- NiCaRb2F6 [Fm-3m]: AK13 (remark: doubtful) calculated widest band gap in the vicinity of the Fermi level 4.162 eV
- L12-ordered Pt3Co, Ta replacing Co, 1-in-8 replacement: MACE-MPA-0 (machine-learned potential) substitution energy -2.78 eV
- MoW4Nb (100) surface [C2/m], thickness t = 3.9 Å: PBEsol+DMFT largest persistent d-electron local moment in the paramagnet 0.093 μ_B, largest instantaneous d-shell magnetic moment 1.756 μ_B, mass enhancement factor 1.043
- Co3MoSiGe3 [P1]: rMS-RPBEl (remark: doubtful: it includes the strain energy of another functional's geometry) mixing energy relative to MoCo3Si4 and MoCo3Ge4 in the R3 structure 24.79 meV per atom
- LiNbO3-type TiZnO3, Sc replacing Zn, 1-in-8 replacement: TASK calculated widest band gap in the vicinity of the Fermi level 3.696 eV, calculated occupied-unoccupied gap 0.000 eV; vs measured: undoped TiZnO3 (R-3): band gap = 3.1 eV
- polar orthorhombic HfO2 [Pca2_1], H replacing O (4-fold site), 6.25% H doping: DFT (r2SCAN) calculated widest band gap in the vicinity of the Fermi level 3.428 eV, calculated occupied-unoccupied gap 0.542 eV; vs measured: HfO2 (phase not stated): band gap = 6.0 eV (gate dielectric)
- ZrAg2K2S4 [C2], neutral antisite Zr on the Ag sublattice (site 1 of 2), 36 atoms per supercell: DFT-PBEsol total spin moment ms of the cell 1 μ_B, largest single-site spin moment (m_max) 0.207 μ_B
- RuZr5Sb3 [P6_3/mcm], neutral Ru vacancy, 36 atoms per supercell, pure elements as reference: optB88-vdW (remark: doubtful: it includes the strain energy of another functional's geometry) formation energy 0.47 eV
- NbScP (001) surface [Pnma], thickness t = 12.3 Å: DFT (r2SCAN) (remark: doubtful: it includes the strain energy of another functional's geometry) surface energy σ 1.93 J m-2
- AgY2Mg [Fm-3m], Au replacing Ag, 1-in-8 replacement: HISS density of electronic states g(E) within roughly 0.4 eV on either side of the Fermi level 0.629 states/eV per atom
- PbIn9Zr4Mg2 [P1], distant pair: DFT (r2SCAN) density of electronic states g(E) within roughly 0.4 eV on either side of the Fermi level 0.458 states/eV per atom, pair association energy (negative favors association) -0.076 eV
- Ge2ZrF8 [C2/m], sheet, 2 layers: rVV10 cleavage energy 0.28 J m-2
- Ga2InAs3 (110) surface [C222_1], thickness t = 5.5 Å: DFT-PBEsol conduction band minimum below the vacuum level 3.68 eV
- Ca2MnBr6, S substituting for Br (next to 2 Ca and 1 Mn) in a sheet, 1 in 18: DFT (r2SCAN) (remark: doubtful) ionization potential 6.92 eV
- Hg5SeTe4 [Cm], Ag substituting for Hg (site 5 of 5), 1 in 15: hybrid DFT (HSE06) (remark: doubtful: it includes the strain energy of another functional's geometry) substitution energy 0.69 eV
- PdNb, film with its surfaces parallel to the (101) planes, around 9 Å thick, {111} surface in the parent cubic setting, substitutional Cd on the outermost Nb sites: DFT-PBEsol work function φ 4.37 eV
- ZrAuGa [P-6m2], (11-20) surface, 8.7 Å film: HISS calculated bandgap energy 0.00 eV
- IrCaO4 (010) surface [P2_1/c], thickness t = 5.1 Å: hybrid DFT (HSE06) net magnetization 0.17 μB per atom
- Hf2S2SeTe [P1], N replacing S (site 2 of 4), 1-in-8 replacement: DFT (LDA) (remark: doubtful: it includes the strain energy of another functional's geometry) substitution energy 0.34 eV
- BiYLaTe (11-20) surface [R3m], thickness t = 4.5 Å: hybrid DFT (HSE06) calculated bandgap energy 0.00 eV
- NiMn [Pmma]: DFT (LDA) net magnetization 0.00 μB per atom
- Rh8W [I4/mmm]: PET-OMAD-S (machine-learned potential) wavenumber of the lowest-lying optical phonon at the Brillouin zone centre (negative if imaginary) 134.8 cm⁻¹
- RuV7 [Im-3m], neutral antisite Ru on the vanadium sublattice (next to 8 V), supercell of 32 atoms, under ruthenium-rich conditions: hybrid DFT (HSE06) (remark: doubtful: it includes the strain energy of another functional's geometry) formation energy -2.03 eV
- AlInSe3, two-dimensional crystal: hybrid DFT (HSE06) calculated widest band gap in the vicinity of the Fermi level 1.855 eV, calculated occupied-unoccupied gap 1.855 eV
- Co5Fe [R32]: DFT (r2SCAN) lattice constant a 4.285 Å, lattice parameter c 12.28 Å
- AlCrF6 [P-31c], neutral F vacancy, 48 atoms per supercell: hybrid DFT (HSE06) (remark: doubtful) calculated widest band gap in the vicinity of the Fermi level 2.347 eV
- ZnNiAs (001) surface [P4/nmm], thickness t = 22.1 Å: SevenNet-l3i5 (machine-learned potential) surface energy σ 0.46 J m-2
- In4Au5Co [Cm]: DFT-PBEsol bulk elastic modulus 110 GPa
- Rh3Ru, film with its surfaces parallel to the (100) planes, approx. thickness 8 Å, Fe instead of the outermost Ru: DFT-PBEsol density of electronic states g(E) within roughly 0.2 eV on either side of the Fermi level 1.356 states/eV per atom, spin polarisation near the Fermi level -1.82 %, largest single-site spin moment (m_max) 3.087 μ_B
- YSc2ZrSb2 [I4mm], (100) surface, 6.2 Å film: r2SCAN+SOC work function φ 3.35 eV
- Ni2Zr6Si5Ge [P1], two solute atoms near each other: DFT (r2SCAN) lattice constant a 5.304 Å, b 7.612 Å, lattice parameter c 12.37 Å, shortest Ge–Ge distance 2.562 Å
- ZrRhAs [Pnma], (010) surface, 3.9 Å film: WC work function φ 4.22 eV